DFT results

r2SCAN+rVV10 with HSE06 band edges gives Cu on Pb's site in rock-salt PbSe [Fm-3m] (in the growth that favours it most, with chemical potentials relative to the elements of -0.16 eV for Cu and -1.11 eV for Pb) (remark: not checked against measurements) a charge-state +1 formation energy (EF at the VB maximum) of 1.55 eV, a charge-state -1 formation energy (EF at the VB maximum) of 0.87 eV and a defect formation energy E^f for a mid-gap Fermi level of 0.51 eV.
DFT-HSE06 predicts that K on Zr's site in HfZrO4 [P21] (an ordered alloy, with the pure elements as reservoirs) (remark: a hybrid suits this metal reservoir poorly; not checked against measurements) has a charge-state -3 formation energy (EF at the VB maximum) of 17.09 eV.
r2SCAN with HSE06 band edges gives K at an interstitial site in rhombohedral AlF3 (in the growth that favours it most, with chemical potentials relative to the elements of -1.28 eV for K) (remark: a lower state may be missing; not checked against measurements) a charge-state +1 formation energy (EF at the VB maximum) of -4.96 eV and a defect formation energy E^f for a mid-gap Fermi level of 0.30 eV.
r2SCAN+rVV10 with HSE06 band edges predicts that Co on the Mg site in tetragonal ordered Mg0.5Zn0.5Se [P-4m2] (an ordered alloy, in the growth that favours it most, with chemical potentials relative to the elements of 0 eV for Co and -2.31 eV for Mg) (remark: not checked against measurements) has a charge-state +1 formation energy (EF at the VB maximum) of -0.20 eV, a charge-state 0 formation energy (EF at the VB maximum) of 0.07 eV, a charge-state -1 formation energy (EF at the VB maximum) of 2.75 eV and a defect formation energy E^f for a mid-gap Fermi level of 0.07 eV.